Within PET-OMat, harmonic, on a structure that the potential relaxed and DFT didn't, Sc4MoN4 (P4/nmm) is found to have a lowest optical phonon at Γ (negative if imaginary) by a learned potential of 20 cm⁻¹, a highest phonon at Γ without the LO shift by a learned potential of 611 cm⁻¹, a lowest phonon among the waves that double the cell (negative if imaginary) by a learned potential of 10 cm⁻¹, a most imaginary phonon (negative, or 0 if there is none) by a learned potential of 0 cm⁻¹, a top of the phonon spectrum by a learned potential of 619 cm⁻¹ and a mean phonon frequency by a learned potential of 344 cm⁻¹.
CrHf3N5 (Cmcm, No. 63) was studied in a learned potential, harmonic, on a structure that the potential relaxed and DFT didn't, where its lowest optical phonon at Γ (negative if imaginary) by a learned potential equals 58 cm⁻¹, its highest phonon at Γ without the LO shift by a learned potential equals 745 cm⁻¹, its lowest phonon among the waves that double the cell (negative if imaginary) by a learned potential equals 37 cm⁻¹, its most imaginary phonon (negative, or 0 if there is none) by a learned potential equals 0 cm⁻¹, its top of the phonon spectrum by a learned potential equals 745 cm⁻¹ and its mean phonon frequency by a learned potential equals 380 cm⁻¹.
PSe3Y (P21/c, No. 14) was studied in PET-MAD, harmonic, on a structure that the potential relaxed and DFT didn't, where its lowest optical phonon at Γ (negative if imaginary) by a learned potential equals 22 cm⁻¹, its highest phonon at Γ without the LO shift by a learned potential equals 353 cm⁻¹, its lowest phonon among the waves that double the cell (negative if imaginary) by a learned potential equals 17 cm⁻¹, its most imaginary phonon (negative, or 0 if there is none) by a learned potential equals 0 cm⁻¹, its top of the phonon spectrum by a learned potential equals 360 cm⁻¹ and its mean phonon frequency by a learned potential equals 166 cm⁻¹.
Within PET-MAD, harmonic, on a structure that the potential relaxed and DFT didn't, PdCu2Bi (Pmmn) is found to have a lowest optical phonon at Γ (negative if imaginary) by a learned potential of 51 cm⁻¹, a highest phonon at Γ without the LO shift by a learned potential of 208 cm⁻¹, a lowest phonon among the waves that double the cell (negative if imaginary) by a learned potential of -14 cm⁻¹, a most imaginary phonon (negative, or 0 if there is none) by a learned potential of -14 cm⁻¹ and a top of the phonon spectrum by a learned potential of 211 cm⁻¹.
AlCdF7Sr (Pnma, No. 62) was studied in PET-MAD, harmonic, on a structure that the potential relaxed and DFT didn't, where its lowest optical phonon at Γ (negative if imaginary) by a learned potential equals 38 cm⁻¹, its highest phonon at Γ without the LO shift by a learned potential equals 672 cm⁻¹, its lowest phonon among the waves that double the cell (negative if imaginary) by a learned potential equals 31 cm⁻¹, its most imaginary phonon (negative, or 0 if there is none) by a learned potential equals 0 cm⁻¹, its top of the phonon spectrum by a learned potential equals 687 cm⁻¹ and its mean phonon frequency by a learned potential equals 282 cm⁻¹.
Within PET-MAD, harmonic, on a structure that the potential relaxed and DFT didn't, Ti2Ni3As4 (P21/m) is found to have a lowest optical phonon at Γ (negative if imaginary) by a learned potential of 75 cm⁻¹, a highest phonon at Γ without the LO shift by a learned potential of 314 cm⁻¹, a lowest phonon among the waves that double the cell (negative if imaginary) by a learned potential of 44 cm⁻¹, a most imaginary phonon (negative, or 0 if there is none) by a learned potential of 0 cm⁻¹, a top of the phonon spectrum by a learned potential of 326 cm⁻¹ and a mean phonon frequency by a learned potential of 186 cm⁻¹.
Within PET-MAD, harmonic, on a structure that the potential relaxed and DFT didn't, O5Si2Sn (C2, No. 5) is found to have a lowest optical phonon at Γ (negative if imaginary) by a learned potential of 17 cm⁻¹, a highest phonon at Γ without the LO shift by a learned potential of 1198 cm⁻¹, a lowest phonon among the waves that double the cell (negative if imaginary) by a learned potential of 7 cm⁻¹, a most imaginary phonon (negative, or 0 if there is none) by a learned potential of 0 cm⁻¹, a top of the phonon spectrum by a learned potential of 1198 cm⁻¹ and a mean phonon frequency by a learned potential of 467 cm⁻¹.
Within PET-MAD, harmonic, on a structure that the potential relaxed and DFT didn't, AuF7SnSr (Ima2, No. 46) is found to have a lowest optical phonon at Γ (negative if imaginary) by a learned potential of -26 cm⁻¹, a highest phonon at Γ without the LO shift by a learned potential of 633 cm⁻¹, a lowest phonon among the waves that double the cell (negative if imaginary) by a learned potential of -27 cm⁻¹, a most imaginary phonon (negative, or 0 if there is none) by a learned potential of -27 cm⁻¹ and a top of the phonon spectrum by a learned potential of 633 cm⁻¹.
Within PET-MAD, harmonic, on a structure that the potential relaxed and DFT didn't, Ga2ORuS2 (Pc, No. 7) is found to have a lowest optical phonon at Γ (negative if imaginary) by a learned potential of 10 cm⁻¹, a highest phonon at Γ without the LO shift by a learned potential of 697 cm⁻¹, a lowest phonon among the waves that double the cell (negative if imaginary) by a learned potential of 6 cm⁻¹, a most imaginary phonon (negative, or 0 if there is none) by a learned potential of 0 cm⁻¹, a top of the phonon spectrum by a learned potential of 697 cm⁻¹ and a mean phonon frequency by a learned potential of 254 cm⁻¹.
F6NbZn (I4/m, No. 87) was studied in PET-MAD, harmonic, on a structure that the potential relaxed and DFT didn't, where its lowest optical phonon at Γ (negative if imaginary) by a learned potential equals 23 cm⁻¹, its highest phonon at Γ without the LO shift by a learned potential equals 596 cm⁻¹, its lowest phonon among the waves that double the cell (negative if imaginary) by a learned potential equals -26 cm⁻¹, its most imaginary phonon (negative, or 0 if there is none) by a learned potential equals -26 cm⁻¹ and its top of the phonon spectrum by a learned potential equals 596 cm⁻¹.
CuFeHf2O6 (P21/c, No. 14) was studied in PET-OMat, harmonic, on a structure that the potential relaxed and DFT didn't, where its lowest optical phonon at Γ (negative if imaginary) by a learned potential equals 16 cm⁻¹, its highest phonon at Γ without the LO shift by a learned potential equals 773 cm⁻¹, its lowest phonon among the waves that double the cell (negative if imaginary) by a learned potential equals 5 cm⁻¹, its most imaginary phonon (negative, or 0 if there is none) by a learned potential equals 0 cm⁻¹, its top of the phonon spectrum by a learned potential equals 773 cm⁻¹ and its mean phonon frequency by a learned potential equals 338 cm⁻¹.
BCu2Nb2 (C2/m, No. 12) was studied in PET-MAD, harmonic, on a structure that the potential relaxed and DFT didn't, where its lowest optical phonon at Γ (negative if imaginary) by a learned potential equals 19 cm⁻¹, its highest phonon at Γ without the LO shift by a learned potential equals 684 cm⁻¹, its lowest phonon among the waves that double the cell (negative if imaginary) by a learned potential equals 8 cm⁻¹, its most imaginary phonon (negative, or 0 if there is none) by a learned potential equals 0 cm⁻¹, its top of the phonon spectrum by a learned potential equals 684 cm⁻¹ and its mean phonon frequency by a learned potential equals 248 cm⁻¹.
Within PET-OMat, harmonic, on a structure that the potential relaxed and DFT didn't, HfN4Zn4 (Pbam, No. 55) is found to have a lowest optical phonon at Γ (negative if imaginary) by a learned potential of -46 cm⁻¹, a highest phonon at Γ without the LO shift by a learned potential of 687 cm⁻¹, a lowest phonon among the waves that double the cell (negative if imaginary) by a learned potential of -38 cm⁻¹, a most imaginary phonon (negative, or 0 if there is none) by a learned potential of -46 cm⁻¹ and a top of the phonon spectrum by a learned potential of 687 cm⁻¹.
CdMgSi (Pm, No. 6) was studied in PET-MAD, harmonic, on a structure that the potential relaxed and DFT didn't, where its lowest optical phonon at Γ (negative if imaginary) by a learned potential equals -14 cm⁻¹, its highest phonon at Γ without the LO shift by a learned potential equals 497 cm⁻¹, its lowest phonon among the waves that double the cell (negative if imaginary) by a learned potential equals -14 cm⁻¹, its most imaginary phonon (negative, or 0 if there is none) by a learned potential equals -14 cm⁻¹ and its top of the phonon spectrum by a learned potential equals 497 cm⁻¹.
Within PET-MAD, harmonic, on a structure that the potential relaxed and DFT didn't, BiMo2O7 (P21/m, No. 11) is found to have a lowest optical phonon at Γ (negative if imaginary) by a learned potential of -2 cm⁻¹, a highest phonon at Γ without the LO shift by a learned potential of 832 cm⁻¹, a lowest phonon among the waves that double the cell (negative if imaginary) by a learned potential of -32 cm⁻¹, a most imaginary phonon (negative, or 0 if there is none) by a learned potential of -32 cm⁻¹ and a top of the phonon spectrum by a learned potential of 906 cm⁻¹.
Within PET-MAD, harmonic, on a structure that the potential relaxed and DFT didn't, MoO5Zr (P-1, No. 2) is found to have a lowest optical phonon at Γ (negative if imaginary) by a learned potential of 25 cm⁻¹, a highest phonon at Γ without the LO shift by a learned potential of 981 cm⁻¹, a lowest phonon among the waves that double the cell (negative if imaginary) by a learned potential of 13 cm⁻¹, a most imaginary phonon (negative, or 0 if there is none) by a learned potential of 0 cm⁻¹, a top of the phonon spectrum by a learned potential of 990 cm⁻¹ and a mean phonon frequency by a learned potential of 379 cm⁻¹.